Simulation summary

monoclinic SnGeSSe3 (space group Cm), sheet, 2-layer-thick film | PBEsol+D3(BJ) (remark: doubtful) | EA 5.6 eV